Simulation summary

the aqueous cleavage of the Si-O bond of Si-OH at a bridgehead of the cage Si(OSiH2O)3SiH (a cluster model of SiO2) by acid hydrolysis with H3O⁺, 3 further explicit waters, etchant at 1 mol/L, associative path | ωB97M-V/C-PCM//B3LYP-D4 (remark: this method missed its lab check; probably too high, as the hydronium must stay beside the bond) | Gibbs energy barrier at 25 °C (largest rise from the reactants or any minimum reached first): 87.4 kJ/mol | log10 of the Eyring rate per bond in s⁻¹ (25 °C, 1 mol/L of etchant): -2.5
Ge–Si bond cleavage in GeH2(SiH3)-SiH3 (a cluster model of SiGe) by F⁻ in aqueous solution, 2 further explicit waters, etchant at 1 mol/L, an alternative to the lowest path found, direct path with no adduct | ωB97M-V/C-PCM//B3LYP-D4 (remark: this method missed its lab check; ωB97M-V's barriers for Ge and SiGe are far above those from measured etch rates) | Gibbs energy barrier at 25 °C (largest rise from the reactants or any minimum reached first): 148.9 kJ/mol
rupture of the Si-N bond of Si(NH2)2(OH)-N(SiH3)2 (cluster model of silicon nitride) in aqueous solution by the anion HO2⁻ with its O-O bond kept, 3 further explicit waters, etchant at 1 mol/L, an alternative to the lowest path found, associative path | PBE0-D3(BJ)/SMD//B3LYP-D4 (remark: this method missed its lab check; ωB97M-V's Si-N barriers are far below those from measured etch rates) | Gibbs energy barrier at 25 °C (largest rise from the reactants or any minimum reached first): 65.5 kJ/mol
breaking of the In-P bond in a cluster model of InP, In(OH)2(H2O)-PH2, on reaction with OH⁻ in the aqueous phase, 6 further explicit waters, etchant at 1 mol/L, hydrolysis | LC-ωPBE-D3(BJ)/SMD//B3LYP-D4 (remark: this method missed its lab check; the metal has fewer neighbors than in many solids, so may react far more easily than its film; the metal may hold too few waters; ωB97M-V's barriers on metals are below measured ones) | Gibbs energy barrier at 25 °C (largest rise from the reactants or any minimum reached first): 100.4 kJ/mol | log10 of the Eyring rate per bond in s⁻¹ (25 °C, 1 mol/L of etchant): -4.8
Si-N bond cleavage in Si(NH2)2(OH)-NHSiH3 (silicon nitride cluster model) by the O end of NH2OH in aqueous solution, 3 further explicit waters, etchant at 1 mol/L, an alternative to the lowest path found, associative path | r2SCAN-D4/SMD//B3LYP-D4 (remark: this method missed its lab check; ωB97M-V's Si-N barriers are far below those from measured etch rates) | Gibbs energy barrier at 25 °C (largest rise from the reactants or any minimum reached first): 51.7 kJ/mol
Al-O bond breaking by HF(aq) plus H3O⁺(aq) in Al2O3 modeled as an AlCl2(H2O)-OAl(OH)2(H2O) cluster, 3 further explicit waters, etchant at 1 mol/L, its parts already together, a path on which the metal first binds the new group | r2SCAN-D4/SMD//B3LYP-D4 (remark: this method missed its lab check; the metal has fewer neighbors than in many solids, so may react far more easily than its film; the metal may hold too few waters; ωB97M-V's barriers on metals are below measured ones; forms with a further bridge, which can be much lower, were left out) | Gibbs energy barrier at 25 °C (largest rise from the reactants or any minimum reached first): 42.0 kJ/mol | log10 of the Eyring rate per bond in s⁻¹ (25 °C, 1 mol/L of preassociated etchant): 5.4
breaking of the In-N bond in a cluster model of InN, In(OH)2(H2O)-NHIn(OH)2(H2O), on reaction with HF2⁻ in the aqueous phase, 3 further explicit waters, etchant at 1 mol/L, a path on which the metal first binds the new group | ωB97M-V/SMD//B3LYP-D4 (remark: this method missed its lab check; the metal has fewer neighbors than in many solids, so may react far more easily than its film; the metal may hold too few waters; ωB97M-V's barriers on metals are below measured ones; forms with a further bridge, which can be much lower, were left out) | Gibbs energy barrier at 25 °C (largest rise from the reactants or any minimum reached first): 60.6 kJ/mol | log10 of the Eyring rate per bond in s⁻¹ (25 °C, 1 mol/L of etchant): 2.2
cleavage of the Si-N bond in Si(NHSiH3)2(NH2)-NH2 (Si3N4 cluster model) by aqueous F⁻ in the presence of NH4⁺, 3 further explicit waters, etchant at 1 mol/L, its parts already together, an alternative to the lowest path found, associative path | PBE0-D3(BJ)/SMD//B3LYP-D4 (remark: this method missed its lab check; ωB97M-V's Si-N barriers are far below those from measured etch rates) | Gibbs energy barrier at 25 °C (largest rise from the reactants or any minimum reached first): 45.5 kJ/mol
rupture of the Si–N linkage of Si(CH3)(NH2)2-NHSiH3 (a molecular model of SiCN) on attack by HF together with H3PO4 in water, 3 further explicit waters, etchant at 1 mol/L, its parts already together, an alternative to the lowest path found, associative path | ωB97M-V/C-PCM//B3LYP-D4 (remark: this method missed its lab check; ωB97M-V's Si-N barriers are far below those from measured etch rates) | Gibbs energy barrier at 25 °C (largest rise from the reactants or any minimum reached first): 53.2 kJ/mol
the aqueous cleavage of the Si-Br bond of Si(SiH3)3-Br (a cluster model of silicon after a halogen's etch) by HO2⁻ (keeping its O-O bond), 3 further explicit waters, etchant at 1 mol/L, associative path | LC-ωPBE-D3(BJ)/SMD//B3LYP-D4 (remark: this method missed its lab check; rough, as its top isn't a saddle) | Gibbs energy barrier at 25 °C (largest rise from the reactants or any minimum reached first): 21.1 kJ/mol | log10 of the Eyring rate per bond in s⁻¹ (25 °C, 1 mol/L of etchant): 9.1
Si–N bond-breaking reaction between H3PO4 and Si(NH2)3-NH2 (silicon nitride in the cluster approximation) under aqueous conditions, no further explicit waters, etchant at 1 mol/L, an alternative to the lowest path found, associative path | r2SCAN-D4/SMD//B3LYP-D4 (remark: this method missed its lab check; ωB97M-V's Si-N barriers are far below those from measured etch rates) | Gibbs energy barrier at 25 °C (largest rise from the reactants or any minimum reached first): 37.4 kJ/mol
solution-phase oxidation of the Si-Si linkage of SiH3-SiH3 (a molecular cluster representing silicon) by HO2⁻ in water, 2 further explicit waters, etchant at 1 mol/L, multistep oxidation | ωB97M-V/SMD//B3LYP-D4 (remark: this method missed its lab check) | Gibbs energy barrier at 25 °C (largest rise from the reactants or any minimum reached first): 57.2 kJ/mol | log10 of the Eyring rate per bond in s⁻¹ (25 °C, 1 mol/L of etchant): 2.8 | log10 of the second-order Eyring rate constant per bond in L mol⁻¹ s⁻¹ (25 °C, dilute limit): 2.8
aqueous cleavage of the Ge-Si bond of Ge(OH)-Si at a corner of a ten-atom cage cut from silicon and capped with H, as on a (111) face, with Si elsewhere (a cluster model of SiGe) by OH⁻, 3 further explicit waters, etchant at 1 mol/L, an alternative to the lowest path found, associative path | ωB97M-V/SMD//B3LYP-D4 (remark: this method missed its lab check; ωB97M-V's barriers for Ge and SiGe are far above those from measured etch rates) | Gibbs energy barrier at 25 °C (largest rise from the reactants or any minimum reached first): 100.0 kJ/mol
the aqueous cleavage of the Si-O bond of Si(NH2)(OH)2-OSiH3 (a cluster model of silicon oxynitride) by OH⁻ with N(CH3)4⁺, 3 further explicit waters, etchant at 1 mol/L, its parts already together, an alternative to the lowest path found, associative path | ωB97M-V/SMD//B3LYP-D4 (remark: this method missed its lab check) | Gibbs energy barrier at 25 °C (largest rise from the reactants or any minimum reached first): 64.0 kJ/mol
the aqueous cleavage of the Si-C bond of Si(OH)3-C6H5 (a cluster model of a low-k film, as made or after a plasma) by OH⁻, 3 further explicit waters, etchant at 1 mol/L, associative path | ωB97M-V/SMD//B3LYP-D4 (remark: this method missed its lab check; B3LYP-D4 and ωB97M-V disagree, so the saddle may be misplaced) | Gibbs energy barrier at 25 °C (largest rise from the reactants or any minimum reached first): 115.6 kJ/mol | log10 of the Eyring rate per bond in s⁻¹ (25 °C, 1 mol/L of etchant): -7.5 | log10 of the second-order Eyring rate constant per bond in L mol⁻¹ s⁻¹ (25 °C, dilute limit): -5.1
Si-N bond breaking by H2O in the water-solvated Si(NH2)3-N(CH3)SiH3 cluster model of SiCN, 3 further explicit waters, in pure water, an alternative to the lowest path found, associative path | ωB97M-V/C-PCM//B3LYP-D4 (remark: this method missed its lab check; ωB97M-V's Si-N barriers are far below those from measured etch rates) | Gibbs energy barrier at 25 °C (largest rise from the reactants or any minimum reached first): 90.4 kJ/mol
Si(NHSiH3)2(NH2)-NH2 + NH4⁺/HF2⁻ reaction in water (Si–N cleavage, silicon nitride cluster model), 3 further explicit waters, etchant at 1 mol/L, its parts already together, an alternative to the lowest path found, associative path | r2SCAN-D4/SMD//B3LYP-D4 (remark: this method missed its lab check; ωB97M-V's Si-N barriers are far below those from measured etch rates) | Gibbs energy barrier at 25 °C (largest rise from the reactants or any minimum reached first): 29.3 kJ/mol
aqueous reaction SiF2NH(SiH2NH) (ring cluster model of silicon nitride) + HF with Si–N cleavage at SiF2-NH, 3 further explicit waters, etchant at 1 mol/L, an alternative to the lowest path found, associative path | DLPNO-CCSD(T)/CBS//B3LYP-D4 plus ωB97M-V/SMD solvation (remark: this method missed its lab check; ωB97M-V's Si-N barriers are far below those from measured etch rates) | Gibbs energy barrier at 25 °C (largest rise from the reactants or any minimum reached first): 47.0 kJ/mol
rupture of the Si–O linkage of Si(OH)F2-OSi(OH)3 (a molecular model of SiO2) on attack by HF together with H3PO4 in water, 3 further explicit waters, etchant at 1 mol/L, its parts already together, associative path | r2SCAN-D4/SMD//B3LYP-D4 (remark: this method missed its lab check) | Gibbs energy barrier at 25 °C (largest rise from the reactants or any minimum reached first): 33.6 kJ/mol | log10 of the Eyring rate per bond in s⁻¹ (25 °C, 1 mol/L of preassociated etchant): 6.9
Ge-Si bond breaking by HF(aq) plus H3O⁺(aq) in SiGe modeled as a GeH(SiH3)(OH)-SiH3 cluster, 3 further explicit waters, etchant at 1 mol/L, its parts already together, direct path with no adduct | LC-ωPBE-D3(BJ)/SMD//B3LYP-D4 (remark: this method missed its lab check; ωB97M-V's barriers for Ge and SiGe are far above those from measured etch rates) | Gibbs energy barrier at 25 °C (largest rise from the reactants or any minimum reached first): 164.2 kJ/mol | log10 of the Eyring rate per bond in s⁻¹ (25 °C, 1 mol/L of preassociated etchant): -16.0
Si(OH)2F–CH3 + NH2O⁻(aq) (Si–C cleavage, low-k SiCOH cluster model), 3 further explicit waters, etchant at 1 mol/L, associative path | DLPNO-CCSD(T)/CBS//B3LYP-D4 plus ωB97M-V/SMD solvation (remark: this method missed its lab check; B3LYP-D4 and ωB97M-V disagree, so the saddle may be misplaced) | Gibbs energy barrier at 25 °C (largest rise from the reactants or any minimum reached first): 154.9 kJ/mol | log10 of the Eyring rate per bond in s⁻¹ (25 °C, 1 mol/L of etchant): -14.3
cleavage of the scandium-nitrogen (Sc-N) bond of the ScN model cluster ScCl2(H2O)-NHSc(OH)2(H2O) by H2O2 in water, the O-O bond of H2O2 remaining whole, 3 further explicit waters, etchant at 1 mol/L, a path on which the metal first binds the new group | PBE0-D3(BJ)/SMD//B3LYP-D4 (remark: this method missed its lab check; rough, as its top isn't a saddle; the metal has fewer neighbors than in many solids, so may react far more easily than its film; the metal may hold too few waters; ωB97M-V's barriers on metals are below measured ones; forms with a further bridge, which can be much lower, were left out) | Gibbs energy barrier at 25 °C (largest rise from the reactants or any minimum reached first): 55.8 kJ/mol | log10 of the Eyring rate per bond in s⁻¹ (25 °C, 1 mol/L of etchant): 3.0
the aqueous oxidation of the Si-Ge bond of Si(OH)F2-GeH3 (a cluster model of SiGe) by HO2⁻, 3 further explicit waters, etchant at 1 mol/L, multistep oxidation | LC-ωPBE-D3(BJ)/SMD//B3LYP-D4 (remark: this method missed its lab check; another of the molecules may react from a side branch more easily; rough, as its top isn't a saddle; ωB97M-V's barriers for Ge and SiGe are far above those from measured etch rates) | Gibbs energy barrier at 25 °C (largest rise from the reactants or any minimum reached first): 50.1 kJ/mol | log10 of the Eyring rate per bond in s⁻¹ (25 °C, 1 mol/L of etchant): 4.0
aqueous-phase oxidation by peroxyacetic acid of the Si-Si bond in silicon modeled as a Si(OH)3-Si(SiH3)3 cluster, 3 further explicit waters, etchant at 1 mol/L, multistep oxidation | ωB97M-V/SMD//B3LYP-D4 (remark: this method missed its lab check) | Gibbs energy barrier at 25 °C (largest rise from the reactants or any minimum reached first): 68.5 kJ/mol | log10 of the Eyring rate per bond in s⁻¹ (25 °C, 1 mol/L of etchant): 0.8 | log10 of the second-order Eyring rate constant per bond in L mol⁻¹ s⁻¹ (25 °C, dilute limit): 0.8